Within hybrid DFT (HSE06), the (11-20) facet of cesium hexafluoroplatinate(IV) (P-3m1) (slab thickness = 6.2 Å) is found to have a mean distance to the nearest neighbour of 2.140 Å, a distance between the film's outermost nuclei of 5.166 Å and a shortest distance between two atoms of 1.922 Å.

The (100) facet of MnAuAg (I4mm) (slab thickness = 8.3 Å) was studied in DFT-PBEsol, where its mean distance to the nearest neighbour equals 2.692 Å, its distance between the film's outermost nuclei equals 6.766 Å and its shortest distance between two atoms equals 2.650 Å.

Within DFT (r2SCAN), the (10-10) facet of LaPt4Zn2Al (R-3m) (slab thickness = 6.2 Å) is found to have a mean distance to the nearest neighbour of 2.561 Å, a distance between the film's outermost nuclei of 6.075 Å and a shortest distance between two atoms of 2.387 Å.

The (11-20) facet of NaZrS2 (R-3m) (slab thickness = 9.1 Å) was studied in DFT (r2SCAN), where its mean distance to the nearest neighbour equals 2.574 Å, its distance between the film's outermost nuclei equals 7.589 Å and its shortest distance between two atoms equals 2.434 Å.

Within DFT (r2SCAN), the (10-10) facet of Y3PtPd2Sn3 (P-62m) (slab thickness = 6.4 Å) is found to have a mean distance to the nearest neighbour of 2.791 Å, a distance between the film's outermost nuclei of 4.934 Å and a shortest distance between two atoms of 2.694 Å.

Within DFT (r2SCAN), the (110) facet of Pd8Si2P (C2/m) (slab thickness = 11.6 Å) is found to have a mean distance to the nearest neighbour of 2.370 Å, a distance between the film's outermost nuclei of 11.09 Å and a shortest distance between two atoms of 2.308 Å.

The (110) surface of ZnO2 (Pa-3) (6.9 Å film) was studied in hybrid DFT (HSE06), where its mean distance to the nearest neighbour equals 1.649 Å, its distance between the film's outermost nuclei equals 6.447 Å and its shortest distance between two atoms equals 1.455 Å.

Within DFT (r2SCAN), the (010) facet of Ca2PtAu (Amm2) (slab thickness = 7.8 Å) is found to have a mean distance to the nearest neighbour of 2.823 Å, a distance between the film's outermost nuclei of 5.880 Å and a shortest distance between two atoms of 2.758 Å.

The (101) facet of U2Cu4As5 (I4/mmm) (slab thickness = 3.9 Å) was studied in DFT-PBEsol, where its mean distance to the nearest neighbour equals 2.485 Å, its distance between the film's outermost nuclei equals 3.509 Å and its shortest distance between two atoms equals 2.339 Å.

Within DFT (r2SCAN), the (10-10) facet of Y3RhGa3Sn2 (P-62m) (slab thickness = 6.2 Å) is found to have a mean distance to the nearest neighbour of 2.756 Å, a distance between the film's outermost nuclei of 4.707 Å and a shortest distance between two atoms of 2.665 Å.

Within DFT (r2SCAN), the (100) facet of TaMo3CN (Imm2) (slab thickness = 6.4 Å) is found to have a mean distance to the nearest neighbour of 2.076 Å, a distance between the film's outermost nuclei of 4.732 Å and a shortest distance between two atoms of 2.006 Å.

A two-dimensional (2D) nanosheet of NbFe2Te3 (P21/m) (1-layer slab) was studied in rVV10, where its mean distance to the nearest neighbour equals 2.624 Å, its height between the outermost atoms equals 4.092 Å, its lattice constant a equals 3.649 Å and its lattice constant b equals 11.01 Å.